Q: What does r²SCAN+D3(BJ) give for triclinic C38H52N2O2 (P-1)?
A: The average volume per atom is 8.4 Å³ per atom.

Q: What does r²SCAN give for tetragonal NaLaTi2O6 (P4/mmm) (biaxial ε∥ = -1%, (100) plane)?
A: The lattice parameter c is 7.748 Å, the calculated density is 5.087 g/cm3, the mean nearest-neighbor separation is 2.073 Å, the minimum first-shell coordination distance d_min of La is 2.639 Å, the longest La–neighbour distance in the first coordination sphere is 2.729 Å and the ε⊥ (normal to the (100) plane) is 0.664 %.

Task: estimate the r²SCANh result for orthorhombic Zn2Cd2SeTe3 (Amm2).
Answer: theoretical Eg^dir 1.465 eV and median optical transition energy E_med 5.424 eV

Task: estimate the GGA-PBEsol result for SnSiO4 (Pmmm).
Answer: theoretical Eg^dir 1.714 eV